{"compound": "CrSrO2", "space_group": "P4/mmm, no. 123", "method": "HSE06 with spin-orbit coupling where it matters, at 300 K", "remark": "without spin-orbit coupling", "density-of-states mass of the holes in HSE06 [mₑ]": 6.83}
{"compound": "RbCuCdTe2", "space_group": "Pnma", "system": "(100) surface", "method": "r2SCAN+rVV10", "ionization energy [eV]": 3.18}